First-principles data

Q: What does RPBE give for Al_2 on O-terminated TiN(111), O filling every site of the next N layer (unreacted with the surface) (remark: the same calculation in r2SCAN+rVV10 missed its lab check; an idealized termination)?
A: The energy of the heaped or upright form less the flat-lying form is 0.71 eV.

Task: estimate the HSE06 ΔSCF on r²SCAN+rVV10 geometries result for an F atom (in CHF; bonded to C) of reacted CF2 (split into CHF (with H from the slab, on O) and F (on Hf)) on hydroxylated m-HfO₂(1̄11) with terminal and bridging OH coverages of 2.3 and 2.3 nm⁻² (coverage 0.76 per nm²) (remark: its lab check passed, but had no case like this; other products may be lower; less sure, as electrons probably drifted into a level that the hole pulls down).
Answer: binding energy Eb of the fluorine 1s level with respect to the vacuum level of the surface without adsorbates (calibrated to one measured line) 693.77 eV

Q: What does optB88-vdW//rev-vdW-DF2 give for the fragmentation of adsorbed SiI₂OH into SiI₂ and OH adspecies on Si-terminated t-MoSi₂(112) (remark: not checked against measurements; a pose with a barely broken bond is lower)?
A: The ΔrE for separately adsorbed species is -0.24 eV.

Q: What does hybrid DFT (HSE06) give for Si on N's site next to a vacancy of N in beta-Si3N4 (P63/m) (charge +1, spin 1/2, on the N site with 3 Si at a mean 1.73 Å and the N site with 3 Si at a mean 1.74 Å, about C1 symmetry, nucleus: Si with 2 N at 1.79 to 1.82 Å and 1 Si at 2.22 Å, 2.62 Å from the atom with the most spin) (remark: the isotropic part lacks core polarization)?
A: The ²⁹Si isotropic hyperfine coupling constant is 66.3 MHz and the ²⁹Si dipolar hyperfine coupling T (A∥ = a_iso + 2T) is -11.6 MHz.

Task: estimate the r²SCAN+rVV10 result for the reaction [C4H9S]* + AlEt3 → Et* + [C4H9S]AlEt2 (AlEt3 = triethylaluminium) at a full inhibitor layer of butanethiol (bound by BuSH → C4H9S* + ½ H2; 5.9 per nm²), less one molecule per cell, on bare Mo(110) (1.54 nm² cell) (remark: not checked against measurements).
Answer: final-state energy with products adsorbed, relative to reactants at infinite separation 0.65 eV

Task: estimate the transition-state theory on HSE06-D3(BJ)//r²SCAN+rVV10 result for the reaction MoCl5 → MoCl4* + Cl* at a full inhibitor layer of butylphosphonic acid (bound by BuPO3H2 + OH* → PC4H10O3* + H2O; 4.7 per nm²) on a-Ta₂O₅ slab with 4.7 surface OH per nm² (1.27 nm² cell, gas at 10 Pa) (remark: not checked against measurements; from a constrained structure, not a true saddle; one patch of a glass that a learned potential made; the final products' energy is unknown; the slab has a lower form; with estimated vibrations).
Answer: log10 of the net rate per site in s⁻¹ at 250 °C, ignoring competing reactions -45.1, log10 of the net rate per site in s⁻¹ at 400 °C, ignoring competing reactions -35.1 and log10 of the net rate per site in s⁻¹ at 550 °C, ignoring competing reactions -28.6

Task: estimate the PBEsol ΔSCF on r²SCAN+rVV10 geometries result for a C atom (in C2H6Al; bonded to 3 H and Al, and to Ru of the surface) of reacted AlHMe2 (split into C2H6Al (on Ru) and H (on Ru)) on bare RuAl (110) substrate (coverage 1.00 per nm²) (remark: not checked against measurements; other products may be lower).
Answer: core-level C 1s binding-energy shift (relative to C bonded to 3 H and Al in gaseous AlHMe2, after adding the adsorbate-free surface's work function) -1.31 eV

Task: estimate the r²SCAN molecular dynamics result for the recoil ejection of N from the surface of bare AlN(101̄0) slab (kick along the outward normal to the N atom, which has 3 N-Al bonds to the surface and is outermost, 0.93 nm² cell at 0 K, one trajectory after a recoil of 11.28 eV).
Answer: change in potential energy ΔU at t = 51.02 fs 8.77 eV, change in potential energy ΔU at t = 61.87 fs 9.15 eV and change in potential energy ΔU at t = 75.2 fs 9.37 eV